At the GW (G0W0@r²SCAN) level, Sb₂OS₂ (space group Cmc2₁) shows a median optical transition energy of 4.333 eV.
At the PBEsol level, substitutional Mg on the Be site (site 1 of 3) in Be₃Zn₃SeTe₅ (space group P3m1) (substitution level 1/9) shows a computed max. energy gap near E_F of 0.984 eV and a computed E_gap (HOMO-LUMO) of 0.984 eV.
At the HSE06+D3 level, a two-dimensional crystal of InSbSe (space group Pm) (2L) shows an energy of cleavage of 0.2 J m⁻².
At the HSE12s level, a Rb₂CdFCl₃(010) slab (space group Immm) (12.9 Å thin film) shows a computed smallest direct gap of 5.058 eV.